| formula | space group | case | theory | remark | directionally averaged hole effective mass (harmonic mean) [m₀] |
|---|---|---|---|---|---|
| monoclinic AlGaAs2 | Cm, No. 8 | - | DFT-PBE | - | 0.169 |
| monoclinic Na2Sb2S3Te | Cm, No. 8 | - | DFT (LDA) | - | 0.518 |
| InAlAsSb | Pmm2 | - | DFT-PBEsol | doubtful: the gap is so narrow that the bands may be inverted | 0.067 |
| tetragonal SnCs2GeBr6 | P4/mmm, No. 123 | (1+1) SL | LAK | - | 0.058 |
| Cd2SeSO8 | Amm2 | 1 + 1 superlattice | rSCAN | - | 1.738 |
| rhombohedral InAlPAs | R3m, No. 160 | - | GLLB-SC | - | 0.233 |
| orthorhombic germanium disulfide | Ibam, No. 72 | - | DFT (LDA) | - | 1.478 |
| orthorhombic Al2SbAs | Pmc21, No. 26 | (1+1) SL | PBE+D3(BJ) | - | 0.252 |
| tetragonal In2AgNaSe4 | I-4, No. 82 | (1+1) SL | DFT (LDA) | - | 0.261 |
| PbSnF2I2 | P4mm | - | rev-vdW-DF2 | - | 0.876 |
| triclinic YLaH2O4 | P-1, No. 2 | (2+2) SL | DFT-r2SCAN | - | 2.453 |
| tetragonal TiZrBa2O6 | P4/mmm, No. 123 | (2+2) SL | PBE+U | doubtful | 1.422 |
| orthorhombic HgCdMgTe3 | Imm2, No. 44 | - | DFT-PBEsol | - | 0.164 |
| monoclinic calcium bromide chloride | P2/m, No. 10 | (1+1) SL | DFT-r2SCAN | - | 2.253 |
| orthorhombic TiHfSi2O8 | Cmmm, No. 65 | (1+1) SL | DFT-PBE | - | 1.866 |
| CsSnCl2Br | P4/mmm | - | MS2 | - | 0.073 |
| monoclinic Cd2ZnMgSe4 | Pc, No. 7 | (2+2) SL | DFT-PBE | - | 0.300 |
| monoclinic CdCaCl4 | C2/m, No. 12 | - | PBE+D3(BJ) | doubtful | 1.515 |
| marcasite-type osmium diphosphide | - | - | DFT-PBEsol | doubtful | 0.975 |
| MgCdZn2S4 | P3m1 | 2 + 2 superlattice | DFT-PBE | - | 0.595 |
| monoclinic strontium selenite | P21/m, No. 11 | - | DFT-PBEsol | - | 1.857 |
| 2H-copper scandium oxide | - | - | DFT-PBEsol | doubtful | 1.902 |
| monoclinic Sn2S3Te | C2, No. 5 | - | DFT-PBE | - | 1.134 |
| monoclinic Ti2ZrHfO8 | P2, No. 3 | (1+1) SL | DFT-PBEsol | doubtful | 1.702 |
| tetragonal Zn3SSe2 | I-4m2, No. 119 | - | DFT-r2SCAN | - | 0.342 |
| cubic SnRbCsCl6 | F-43m, No. 216 | (1+1) SL | DFT-PBE | doubtful | 1.954 |
| tetragonal Zn4S2TeSe | P-4m2, No. 115 | (1+1) SL | DFT-PBEsol | doubtful | 0.269 |
| Mg2ZnCdTe4 | P-4m2 | 2 + 2 superlattice | DFT-PBEsol | - | 0.283 |
| tetragonal Na2Cs2TeS | P4mm, No. 99 | (1+1) SL | DFT-PBEsol | - | 1.072 |
| monoclinic AlGaScBP4 | Pm, No. 6 | (1+1) SL | DFT-PBE | doubtful | 0.869 |
| tetragonal Mg4SSeTe2 | P4mm, No. 99 | - | DFT (LDA) | - | 0.540 |
| cubic BaTiO3 | Pm-3m | - | DFT-r2SCAN | doubtful | 1.191 |